{"compound": "K1 P2 S7 V1", "space_group": "C2", "method": "r2SCAN and HSE06", "largest longitudinal piezoelectric stress constant [C/m²]": 0.35, "max. longitudinal piezo coefficient d [pC/N]": 10.0, "maximum g_33 over all directions [mV m/N]": 80.2, "highest thickness coupling coefficient k_t² [%]": 1.8, "maximum TSM electromechanical coupling k² [%]": 8.4, "thin-film piezo coefficient e31f (max.) [C/m²]": 0.50}